- quartz (SiO<sub>2</sub>) in P3<sub>2</sub>21, trigonal, B–H defect pair (B<sub>Si</sub>–H<sub>i</sub>), charge 0, C1 symmetry, local vibrational mode: the highest of 7, mainly a stretch of O-H: r2SCAN meta-GGA anharmonic fundamental wavenumber without mode coupling 3552 cm⁻¹, anharmonic wavenumber of the first overtone 6930 cm⁻¹, anharmonic fundamental wavenumber with deuterium substituted for hydrogen 2620 cm⁻¹, frequency ratio r = ω_H/ω<sub>D</sub> including anharmonicity 1.356, relative anharmonic correction to the harmonic frequency -4.5 %
- ordered Hf<sub>0.5</sub>Zr<sub>0.5</sub>O<sub>2</sub> in Pc, monoclinic, vacancy–H defect pair (Vac<sub>Zr</sub>–H<sub>i</sub>), polar orthorhombic phase, Hf and Zr in alternate (001) planes, charge -3, C1 symmetry, local vibrational mode: the highest of 2, mainly a stretch of O-H: r2SCAN meta-GGA anharmonic fundamental wavenumber without mode coupling 3552 cm⁻¹, anharmonic wavenumber of the first overtone 6938 cm⁻¹, anharmonic fundamental wavenumber with deuterium substituted for hydrogen 2618 cm⁻¹, frequency ratio r = ω_H/ω<sub>D</sub> including anharmonicity 1.357, relative anharmonic correction to the harmonic frequency -4.3 %
- diamond cubic Si in Fd-3m, cubic, H–N defect pair (H<sub>i</sub>–N<sub>i</sub>), charge 0, C1 symmetry, local vibrational mode: the highest of 4, mainly a stretch of N-H: r2SCAN meta-GGA (remark: the structure may be metastable in r2SCAN) anharmonic fundamental wavenumber without mode coupling 3188 cm⁻¹, anharmonic wavenumber of the first overtone 6166 cm⁻¹, anharmonic fundamental wavenumber with deuterium substituted for hydrogen 2368 cm⁻¹, frequency ratio r = ω_H/ω<sub>D</sub> including anharmonicity 1.347, relative anharmonic correction to the harmonic frequency -5.7 %
- 4H-SiC in P6<sub>3</sub>mc, hexagonal, C–H defect pair (C<sub>Si</sub>–H<sub>i</sub>), 4H polytype, charge +1, Cs symmetry, local vibrational mode: the highest of 6, mainly a stretch of C-H: r2SCAN meta-GGA (remark: the neighbours' giving way would lower it by roughly 1%) anharmonic fundamental wavenumber without mode coupling 2843 cm⁻¹, anharmonic wavenumber of the first overtone 5531 cm⁻¹, anharmonic fundamental wavenumber with deuterium substituted for hydrogen 2112 cm⁻¹, frequency ratio r = ω_H/ω<sub>D</sub> including anharmonicity 1.346, relative anharmonic correction to the harmonic frequency -5.5 %